Calculations on Mo(H2O)(NH2)* → Mo(NH2)* + H2O* on the Mo/N-terminated β-Mo2N(001) surface with RPBE//rev-vdW-DF2 (remark: this method puts whole depositions too far uphill) yield a reaction energy (each species adsorbed separately) of 0.37 eV.
Calculations on the reaction Ru(dmbd)(CO)2* + H2 → RuH(CO)2(dmbd·H)* (and then RuC8H12O2 leaves to the gas) on amorphous HfO2 with 6.7 OH per nm², carrying the product of Ru(dmbd)(CO)3 → Ru(dmbd)(CO)2* + CO (1.19 nm² cell) with r2SCAN+rVV10 (remark: not checked against measurements; one patch of a glass that a learned potential made; the precursor's own reaction is doubtful) yield a reaction energy (from the separated reactants to the adsorbed products, with the surface annealed) of -0.49 eV, a reaction energy (from the separated reactants to the separated products, with the surface annealed) of 0.46 eV and a desorption energy of the gaseous product of 0.95 eV.
Calculations on the reaction [C6H4N3]* + Mo(CO)6 → [C6H4N3]Mo(CO)5* + CO at a full inhibitor layer of benzotriazole (bound by benzotriazole + OH* → C6H4N3* + H2O; 2.1 per nm²) on OH-terminated amorphous SiO2 (4.1 OH nm⁻²) (1.45 nm² cell) with rev-vdW-DF2//r2SCAN+rVV10 (remark: not checked against measurements; one patch of a glass that a learned potential made; the slab has a lower form) yield a reaction energy (from the separated reactants to the adsorbed products) of 0.14 eV and a reaction energy (from the separated reactants to the separated products) of 0.30 eV.
Calculations on the bond scission of adsorbed RuH(PF3)4 that gives Ru(PF3)4* and H* on ruthenium (0001) with r2SCAN+rVV10//rev-vdW-DF2 (remark: this method puts whole depositions too far uphill; a bond is so stretched that an adsorbate may be little more than its pieces) yield a reaction energy (each species adsorbed separately) of -0.32 eV.
With r2SCAN on r2SCAN+rVV10 geometries, we obtain for the reaction Si-OH + HCl → Si-Cl + H2O of one molecule with one Si-OH bond in amorphous SiO2 with one OH group per six Si atoms (Si36O75H6 model) (mean over 3 typical bonds) (remark: the same calculation in r2SCAN+rVV10 missed its lab check on reaction energies; the glass is a bond-switching model) a reaction energy (from the free gas and the empty glass, with the by-product removed to the gas, negative if favourable) of 0.41 eV.
Calculations on IrI2_ad → IrI_ad + I_ad on IrSi (011) (Si-terminated, axes b < a < c) with rev-vdW-DF2 (remark: this method puts whole depositions too far uphill) yield a reaction energy (each species adsorbed separately) of 0.12 eV.
Calculations on cyclo[C(CH2CH3)CH2CH2CH2CH]* → cyclo[C(CH2CH3)CH2CH2CHCH]* + H* on Co(0001) with RPBE//rev-vdW-DF2 (remark: not checked against measurements) yield a reaction energy (each species adsorbed separately) of -0.04 eV.
With optB88-vdW//rev-vdW-DF2, we obtain for the reaction Mo((CH3)3CN)2Cl2* + Al(CH3)2* → Mo((CH3)3CN)2Cl* + Al(CH3)2Cl* on Mo(110) (remark: this method puts whole depositions too far uphill) a reaction energy (each species adsorbed separately) of 0.31 eV.
Calculations on the decomposition of SiIN(CH3)2* into N(CH3)2* + SiI* on the Si-terminated (021) facet of TiSi2 in the C49 structure (cell axes a < c < b) with optB88-vdW//rev-vdW-DF2 (remark: not checked against measurements) yield a reaction energy (each species adsorbed separately) of -0.36 eV.
With RPBE//rev-vdW-DF2, we obtain for the reaction Al(Me-amd)Cl2* → Al(Me-amd)Cl* + Cl* on Al/Sc-terminated Al3Sc(111) (Me-amd: N,N'-dimethylacetamidinate) (remark: this method puts whole depositions too far uphill; a pose with a barely broken bond is lower) a reaction energy (each species adsorbed separately) of -0.50 eV.
With RPBE//r2SCAN+rVV10, we obtain for the etch step (*Ge)2(*SiH)GeH + O(g) → (*Ge)2(*SiH)Ge• + OH(g) (O• taking H) on (100) surface of Si0.5Ge0.5 in the 2×1 reconstruction with one H at each end of every dimer (1.22 nm² cell) (remark: not checked against measurements; a structure isn't fully relaxed; one random arrangement of the alloy; other bonds change too) a reaction energy (from the separated reactants to the adsorbed products, before desorption) of -3.67 eV and a desorption energy of the gaseous product of 2.06 eV.
Calculations on the reaction W(CH3)2* + O* → W(CH2)(CH3)* + OH* on W(110) with RPBE//rev-vdW-DF2 (remark: this method puts whole depositions too far uphill) yield a reaction energy (each species adsorbed separately) of 1.28 eV.
With r2SCAN+rVV10//rev-vdW-DF2, we obtain for the reaction C2H5* → C2H4* + H* on Rh(211) (remark: not checked against measurements; the slab's lower magnetic state isn't used) a reaction energy (each species adsorbed separately) of -0.50 eV.
Calculations on the reaction RuO4 → RuO3* + O* at a full inhibitor layer of ethanol (bound by EtOH → C2H5O* + ½ H2; 4.7 per nm²) on bare Cu(111) surface (1.48 nm² cell) with optB88-vdW//r2SCAN+rVV10 (remark: not checked against measurements; the inhibitors move aside, over an unknown barrier) yield a reaction energy (from the separated reactants to the adsorbed products) of -2.26 eV.
With ωB97M-V//r2SCAN+rVV10, we obtain for the reaction H* + H* → H2(g) (recombinative desorption) at two bonded surface atoms (Ga-H and N-H) on otherwise clean GaN(10-10), with one In atom in the nearest like top site that isn't bonded to the site (1.32 nm² cell) (remark: not checked against measurements) a reaction energy (to the separated products) of 2.03 eV, a reaction energy (to the adsorbed products, before desorption) of 1.85 eV and a desorption energy of the gaseous product of 0.18 eV.
With HSE06-D3(BJ)//r2SCAN+rVV10, we obtain for the ligand transfer F* + SiHCl(CH3)2 → Cl* + SiHF(CH3)2, which hands Cl to a top Mg atom (originally bonded to 5 F) on MgF2(110) (1.58 nm² cell) (remark: not checked against measurements; the ligand ends on another atom) a reaction energy (from the separated reactants to the separated products) of -0.07 eV and a desorption energy of the gaseous product of 0.58 eV.
With r2SCAN+rVV10, we obtain for the reaction EtSH → SEt* + H* (by S-H scission, with the H going to the surface's N; EtSH = ethanethiol) on bare TiN(100) surface (1.16 nm² cell) (remark: not checked against measurements) a reaction energy (from the separated reactants to the adsorbed products) of -0.89 eV.
Calculations on the elementary step CH2CO* + * → CH2* + CO* on Ir(211) with r2SCAN+rVV10//rev-vdW-DF2 (remark: not checked against measurements) yield a reaction energy (each species adsorbed separately) of -1.44 eV.
With optB88-vdW//rev-vdW-DF2, we obtain for the reaction SiI* → I* + Si* on Mo/Si-terminated tetragonal MoSi2(110) (remark: not checked against measurements) a reaction energy (each species adsorbed separately) of -0.40 eV.
With r2SCAN+rVV10, we obtain for the reaction C7H5O2* + H* → PhCOOH at a full inhibitor layer of benzoic acid (bound by PhCOOH + NH2* → C7H5O2* + NH3; 4.3 per nm²) on amorphous Si3N4 with 4.3 NH2 and 4.3 NH per 100 Å² of surface (1.16 nm² cell) (remark: this method missed its lab check on layers' densities and losses; its edge-sharing tetrahedra may be unusually reactive; one patch of a glass that a learned potential made; other bonds change too; the slab has a lower form) a reaction energy (to the adsorbed products) of 2.47 eV, a reaction energy (to the separated products) of 3.58 eV and a desorption energy of the gaseous product of 1.10 eV.
Calculations on the reaction CNC(CH3)(O)NC* → CH3C(O)NC* + CN* on Ni(111) with rev-vdW-DF2 (remark: not checked against measurements) yield a reaction energy (each species adsorbed separately) of -0.75 eV.
With r2SCAN+rVV10//rev-vdW-DF2, we obtain for the reaction NbH3Cp2* → NbH2Cp2* + H* on Si-terminated NbSi2(10-12) (remark: this method puts whole depositions too far uphill) a reaction energy (each species adsorbed separately) of -1.20 eV.
With rev-vdW-DF2, we obtain for the elementary step *SiI3N(C(CH3)(NCH3))(CH3) → *SiI2N(C(CH3)(NCH3))(CH3) + *I over CoSi2(111) (Si-terminated) (remark: not checked against measurements; a lower, chelated state may have been missed) a reaction energy (each species adsorbed separately) of -2.23 eV.
Calculations on the elementary step IrF2* + H* → IrF* + HF* on Al/Ir-terminated IrAl(110) with r2SCAN+rVV10//rev-vdW-DF2 (remark: this method puts whole depositions too far uphill) yield a reaction energy (each species adsorbed separately) of 0.64 eV.
Calculations on the reaction O-[C3H9Si]* + Hf(NMe2)4 → O-Hf(NMe2)3* + [C3H9Si]NMe2 (Hf(NMe2)4 = tetrakis(dimethylamido)hafnium) at a full inhibitor layer of (dimethylamino)trimethylsilane (bound by SiMe3(NMe2) + H* → SiC3H9* + C2H7N; 2.7 per nm²), less one molecule per cell, on amorphous MoO3, OH coverage 4.1 nm⁻² (native MoOx model) (1.46 nm² cell) with HSE06-D3(BJ)//r2SCAN+rVV10 (remark: not checked against measurements; a structure isn't fully relaxed; its electronic state is in doubt; may be too low, as electrons probably enter the slab's coarsely sampled conduction band; one patch of a glass that a learned potential made) yield a reaction energy (from the separated reactants to the separated products) of -0.10 eV.
With rev-vdW-DF2, we obtain for the surface reaction MoI4* + H* → MoI3* + HI* on the Si-terminated Mo5Si3(110) surface (remark: this method puts whole depositions too far uphill) a reaction energy (each species adsorbed separately) of -0.37 eV.